Simulation summary

crystal; symmetry; theory; result
C20H22MnN12O4; P-1, no. 2; r2SCAN+rVV10; enthalpy of formation -0.18 eV atom⁻¹
C6H16FeN2O6P2; P-1, no. 2; r2SCAN+rVV10 shifted to the HSE06 gap; "refractive index at 589 nm in a direction 41° from the a axis 1.73; refractive index at 25° from [001] at a wavelength of 589 nm 1.93; principal refractive index at 589 nm (32° from b) 2.23"
Tl2P2S6; Immm; r2SCAN + SOC; "energy separation of the spin-split valence bands 0.00 meV; α (VB spin splitting) 0.00 eV Å; conduction-band spin splitting 0.00 meV; spin-splitting coefficient α_CB 0.00 eV Å"
Ag3PdBr2Cl6; C2/m; r²SCAN; total magnetic moment per atom 0.03 μB/atom
Li3Cr2VO6; C2/m, no. 12; r2SCAN+U shifted to the HSE06 gap; "refractive index at 589 nm in a direction 37° from the a axis 1.95; refractive index at 52° from [001] at a wavelength of 589 nm 2.12; refractive index n_b at 589 nm 2.26"
Sc3Mg5; Cmmm, no. 65; r²SCAN; average volume per atom 23.0 Å³/atom
Cs2AuBr4; P4/mmm, no. 123; r2SCAN+rVV10; "Cs-site V_zz -3.10 ×10²¹ V/m²; asymmetry parameter of the electric field gradient at Cs 0.54; modulus of the cesium nuclear quadrupole coupling e²Qq/h 0.257 MHz; highest Cs NQR frequency 0.053 MHz; Br-site V_zz 36.8 ×10²¹ V/m²; asymmetry parameter of the electric field gradient at Br 0.18"
MgZr2Ir3; P4/mmm; r²SCAN; average volume per atom 16.9 Å³/atom
SrMn3O6; Cc, no. 9; r2SCAN+U; "N_V (300 K) 6.9e+20 per cm³; energy separation to the next valence band of the same spin 0.00 eV; energy spacing ΔE between the α- and β-spin valence-band tops 1.24 eV"
Y6Au5Sn; Cmmm, no. 65; r²SCAN; theoretical band gap 0.00 eV
NaLi2NpCl6; R3, no. 146; r²SCAN; total magnetic moment per atom 0.40 μB/atom
ScMgPdAl; F-43m; r²SCAN; "NN Mg–Al separation 2.81 Å; NN Sc–Mg separation 2.81 Å; NN Sc–Pd separation 2.81 Å"
SrAg2InSe4; I-42m, no. 121; r2SCAN+rVV10; average volume per atom 25.5 Å³/atom
CsKAu2Te2; P-3m1, no. 164; r2SCAN+rVV10; "NN Au–Te separation 2.72 Å; NN K–Au separation 3.60 Å; NN Cs–Te separation 3.89 Å"
Ga3UI7; Cm, no. 8; r2SCAN+U; "theoretical lowest direct bandgap 0.77 eV; theoretical electronic band gap E_g with SOC included 0.76 eV"
Ta3MnB7; Cmcm, no. 63; r²SCAN; "C_abs/V of a small sphere in water (400–700 nm) 14 μm²/μm³; C_abs/V of a small sphere in water (700–1350 nm) 3.6 μm²/μm³"